First-principles data

Compound, Method, Remark, Vacancy migration barrier along [2-30] (Cu vacancy) [eV], Migration energy of the Cu self-interstitial atom (SIA) in the [2-30] direction [eV]
Cu self-diffusion along the Σ13 (320)[001] symmetric tilt grain boundary in fcc Cu, PBEsol, the same calculation in r2SCAN missed its lab check; may depend on the cell's width, 0.58, 1.31